First-principles data

| compound | space group | system | method | remark | result | measured |
|---|---|---|---|---|---|---|
| CaMgC2N4 | #10 | - | DFT-PBEsol | - | atomic volume 12.4 Å^3/atom | - |
| CdHgZn2S4 | #8 | - | DFT (r2SCAN) | - | lowest zone-center optical phonon frequency (negative if imaginary) 26.35 cm^-1; average ε∞ 6.100; zero-frequency electronic refractive index (directional average) 2.470 | - |
| ordered GeS0.2Te0.8 | #166 | - | DFT-PBEsol | - | atomic volume 24.3 Å^3/atom | - |
| Sr2CdAsSb | Cmc21 | +0.5% biaxial strain in the (010) plane | DFT-PBEsol | - | lowest zone-center optical phonon frequency (negative if imaginary) 49.62 cm^-1 | - |
| CuIn2PS2 | #119 | - | hybrid DFT (HSE06) | doubtful: it includes the strain energy of another functional's geometry | formation energy per atom -0.51 eV/atom | - |
| CsRb2At3 | #164 | +0.5% biaxial strain in the (0001) plane | DFT (r2SCAN) | - | E(ε) − E(0) 0.089 meV per atom; average in-plane stress (tensile positive) 0.051 GPa | - |
| Cd5ZnS4Te2 | #8 | - | WC | - | calculated energy band gap 0.30 eV | - |
| La5ScIn2N2 | #139 | - | DFT-PBEsol | - | lowest zone-center optical phonon frequency (negative if imaginary) 35.28 cm^-1 | - |
| TiInSb | #129 | - | DFT-PBEsol | - | lowest zone-center optical phonon frequency (negative if imaginary) 59.27 cm^-1; basal-plane ρe-ph at room temperature 35.34 μΩ cm; phonon-limited resistivity along the c axis at room temperature 55.90 μΩ cm; e-ph coupling constant 0.702; 300 K electron mean free path 3.096 nm | - |
| ScIr2Ga | #225 | - | hybrid DFT (HSE06) | without LO-TO splitting | top zone-centre optical mode 300 cm^-1 | - |
| NbRh2Hg | #139 | +2% biaxial strain in the (001) plane, other dimensions held | DFT-PBEsol | without LO-TO splitting | top zone-centre optical mode 169 cm^-1 | - |
| SnSi5 | #156 | - | GFN1-xTB (tight binding) | - | atomic volume 23.4 Å^3/atom | - |
| SrCaSc4O8 | #216 | +0.75% biaxial strain in the (110) plane | rigid-ion Morse (force field) | - | lowest zone-center optical phonon frequency (negative if imaginary) 147.6 cm^-1 | - |
| ordered Al0.25In0.75N | #215 | - | SCAN+rVV10 | - | atomic volume 14.0 Å^3/atom | - |
| cubic CsPbF3 | Pm-3m | - | DSH | - | calculated energy band gap 5.51 eV | - |
| BAl2N3 | #9 | - | DFT-PBEsol | - | static εr 9.4 | - |
| Hf2Sn | #139 | - | DFT (r2SCAN) | - | formation energy per atom -0.33 eV/atom | - |
| TaVMoCu | #216 | - | DFT (LDA) | - | net spin moment 0.00 Bohr magnetons per atom | - |
| Mg2BiSbO6 | #148 | - | SevenNet-0 (machine-learned potential) | - | shear modulus (VRH average) 59.64 GPa; Hill-averaged Young's modulus 153.2 GPa; C11 225.2 GPa; C12 80.87 GPa; C13 68.68 GPa; C33 183.5 GPa | - |
| PbSnSeS | #25 | +3% biaxial strain in the (100) plane, other dimensions held | DFT-PBEsol | without LO-TO splitting | top zone-centre optical mode 194 cm^-1 | - |
| Ga2SiS | I-42d | -1% uniaxial strain along [100] | hybrid DFT (HSE06) | - | calculated min. direct gap 2.208 eV; E(ε) − E(0) 0.466 meV per atom; stress along the uniaxial loading direction (positive for tension) -0.680 GPa | - |
| K2ZnPbO4 | #10 | - | GW (G0W0 from r²SCAN) | - | calculated min. direct gap 2.772 eV | - |
| L12 Mn3Ge | Pm-3m | +2.4% uniaxial strain along [001] | SCAN+rVV10 | - | net spin moment 2.23 Bohr magnetons per atom | unstrained Mn3Ge (D0_22, I4/mmm): saturation moment per atom = 0.23 μB (298 K, composition Mn3.4Ge) |
| TiGe3O8 | #21 | - | DFT (LDA) | - | atomic volume 10.5 Å^3/atom | - |
| Ca8AgPd3 | #89 | - | DFT-PBEsol | - | atomic volume 27.2 Å^3/atom | - |
| Nb2W2TiC5 | #156 | - | rSCAN | - | formation energy per atom -0.26 eV/atom | - |
| NbVAu2Al2 | #12 | - | PBEsol+DMFT | - | max. long-lived d moment (PM state) 2.274 μ_B; maximum instantaneous local moment of a d shell 2.780 μ_B | - |
| HfAlC2 | #123 | +1.2% uniaxial strain along [001] | DFT-PBEsol | - | atomic volume 11.3 Å^3/atom | - |
| CaZn3S2Se2 | R3m | - | DFT (LDA) | - | hole effective mass mh* harmonically averaged over directions 0.574 m_0 | - |
| MgBiSbF8 | #8 | - | optB86b-vdW | doubtful: the cell and its end members may not have kept one structure | alloy formation enthalpy from the C2/m parent compounds MgSb2F8 and MgBi2F8 6.307 meV per atom | - |
| ordered Sn0.375Ge0.25Si0.375 | #156 | at 1.5 GPa | HISS | - | atomic volume 25.0 Å^3/atom | - |
| PtSe2O8 | #12 | - | optB88-vdW | - | calculated energy band gap 1.87 eV | - |